crystal  space group  functional  remark  ⟨dNN⟩ (S site, 3-fold coordination) [Å]
TaNS  P21/c  DFT (LDA)  -  2.506
MoZrS4  P2/m  rVV10  -  2.523
indium monosulfide (InS)  C2/m  PBE+D3(BJ)  -  2.591
TaSnS4  P2/m  PBE+D3(BJ)  -  2.543
ReWS4  Pm  PBE+D3(BJ)  -  2.422
HfSn3S8  P2/m  PBE+D3(BJ)  -  2.574
SnVS4  P2/m  PBE+D3(BJ)  not the ground state  2.478
ReMoS4  Cm  PBE+D3(BJ)  -  2.403